First-principles data

Within PBEsol, Pt6PdCoSi4 (space group Pm) is found to have an E_form of -0.64 eV/atom. Within r2SCAN, Ca2MgH6 (space group P-3m1) is found to have an E_form of -0.50 eV/atom.